Simulation summary

* hexagonal Nb₂Mo₂AlC₃ [P6₃/mmc], B interstitial (Bᵢ): r²SCAN difference in total cell magnetic moment (with minus without one interstitial B atom) 0.00 Bohr magnetons
* orthorhombic IrGe [Pnma], B interstitial (Bᵢ): r²SCAN difference in total cell magnetic moment (with minus without one interstitial B atom) 0.00 Bohr magnetons
* orthorhombic Ti₄GeN₂ [Cmcm], B interstitial (Bᵢ): r²SCAN difference in total cell magnetic moment (with minus without one interstitial B atom) 0.00 Bohr magnetons
* Ta3Al2C [P4132], interstitial B: r²SCAN difference in total cell magnetic moment (with minus without one interstitial B atom) 0.00 Bohr magnetons